We ran r²SCAN+rVV10 on a surface Ru atom (bonded to 9 Ru, and to O of the adsorbate; 1.2 Å below the adsorbate-free surface's top heavy atom) beside intact adsorbed (3-aminopropyl)triethoxysilane on O-precovered Ru(0001) (0.25 ML, hcp sites, 2×2) (surface coverage 0.57 nm⁻²) and found that its minimum Ru–Ru bond length is 2.58 Å, its upper end of the Ru–Ru bond-length range is 2.72 Å and its substrate–adsorbate bond distance d(Ru–O) is 2.42 Å.
We ran r²SCAN+rVV10 on the reaction Ta-N + HCl → Ta-Cl + H-N of one molecule with one Ta-N bond in a-Ta3N5 (Ta–N bond length 1.97 Å (one bond, chosen for a low-energy TS), attacked Ta 5-fold coordinated by N, leaving N 3-fold coordinated by Ta, bond angles 100° and 135° relative to the reacting bond, structure without the molecule, before it comes) (remark: a learned potential made the glass) and found that its Bader atomic charge Q of the attacked tantalum centre is 2.56 e and its Bader effective charge of the departing N atom is -1.49 e.
When chlorine substituting for oxygen in amorphous indium gallium zinc oxide (In:Ga:Zn = 2:1:1) (on a fourfold-coordinated O site with In neighbors at 2.10, 2.17, 2.19 and 2.38 Å in the defect-free host) is calculated with HISS (remark: a learned potential made the glass; not checked against measurements; one site in one model; may include the glass's own relaxation), the Fermi level, counted upwards from the conduction band minimum, at which the ion takes two electrons and parts into a neutral O vacancy and a distant ion (charge +1) is 0.42 eV.
We ran RPBE//rev-vdW-DF2 on W(CH3)6 adsorbed on the silicon-terminated (112) face of tetragonal WSi2 already covered with 18.5 tungsten atoms per square nanometer (supercell area of 1.24 nm²) (remark: the same calculation in rev-vdW-DF2 missed its lab check on clean surfaces; an adsorbed state may be short-lived; it may split as it lands; the layer is metastable) and found that its adsorption energy E_ads (negative = bound) is -2.15 eV.
We ran r²SCAN-D4/SMD//B3LYP-D4 on the aqueous oxidation of the Si-Si bond of SiF3-SiH2SiH3 (a cluster model of silicon) by HO2⁻ (3 further explicit waters, etchant at 1 mol/L, multistep oxidation) (remark: this method missed its lab check; the change with temperature is unreliable; another path, with a much lower barrier, may be taken instead) and found that its decadic logarithm of the Eyring–Polanyi rate per bond in s⁻¹ at 80 °C with etchant at 1 mol dm⁻³ is 5.8.
We ran DD-r²SCAN on the (F_N–Cd_Ga) defect complex in gallium(III) nitride (lowest formation energy configuration for each q) (remark: not checked against measurements) and found that its relaxation volume at charge -1, Fermi level at the top of the valence band is 11.8 Å³, its relaxation volume for q = -1, EF at the CBM is 5.8 Å³, its gradient of formation energy against tensile biaxial strain, (001) plane, charge -1, p-type limit (EF at VBM) is -99 meV/%, its minimum ∂E_form/∂ε over orientations, uniaxial tension along [100] with lateral relaxation, charge state -1, Fermi level at Ev is -47 meV/% and its max. dE_f/dε over orientations (uniaxial stress ∥ [100], tensile ε > 0, q = -1, EF = E_VBM) is -10 meV/%.
When the aqueous cleavage of the Si-H bond of SiH2(OH)-H by HF (3 further explicit waters, etchant at 1 mol/L, associative path) is calculated with LC-ωPBE-D3(BJ)/SMD//B3LYP-D4 (remark: this method missed its lab check), the overall free-energy barrier ΔG‡ (25 °C, largest climb from the reactants or any earlier minimum) is 65.3 kJ/mol and the decadic logarithm of the Eyring–Polanyi rate per bond in s⁻¹ at 25 °C with etchant at 1 mol dm⁻³ is 1.4.
We ran r²SCAN on a single Ga atom inserted into an amorphous SiCN:H network with 21 at.% H (averaged over the lowest-energy site in each cell) (remark: not checked against measurements; the glass is a bond-switching model; the guest binds to a flaw of the glass in some cells; inside a band) and found that its (+3/+1) charge transition level above the VBM is -0.14 eV.